1. Au1 Cs1 S1 Se2 (C2/c), (001) slab, 14.1 Å film: DFT (LDA) E_vac − E_CBM 3.53 eV
2. Al2 Ba1 Te4 (P4/nbm), (100) slab, 8.4 Å film: BEEF-vdW E_vac − E_CBM 3.62 eV
3. Ca1 Sn2 Te3 (Immm), (010) slab, 9.4 Å film: hybrid DFT (HSE06) E_vac − E_CBM 3.37 eV
4. Ca2Ti2SnO8 (C2/m), (100) surface, 10.4 Å film: DFT (PBEsol) E_vac − E_CBM 0.93 eV
5. Li6NCl3 (P-3m1), (11-20) surface, 7.2 Å film: r²SCAN+D3(BJ) E_vac − E_CBM 1.51 eV
6. SiTe (C2), sheet, 1 layer: MS1 E_vac − E_CBM 3.36 eV
7. Bi1 F1 O3 S1 (P21/m), (010) slab, 3.5 Å film: DFT (r2SCAN) E_vac − E_CBM 3.88 eV
8. Ag1 F2 H1 (R-3m), (11-20) slab, 9.2 Å film: DFT (r2SCAN) E_vac − E_CBM 3.76 eV